According to PBE0, Mg2GeSe4 in Fd-3m has a theoretical bandgap energy of 0.88 eV. Measurements on Mg2GeSe4 (orthorhombic, Pnma) find a band gap of 2.02 eV (single crystal).
According to DFT-HSE06, intermetallic TiCu2Pd in P4/mmm has a theoretical bandgap energy of 0.00 eV.
At the HISS level, intermetallic Y3CuZn2 in P4/mmm shows a theoretical bandgap energy of 0.00 eV.
According to GW (G₀W₀@r2SCAN), Al3P2As in Cm has a theoretical bandgap energy of 2.21 eV.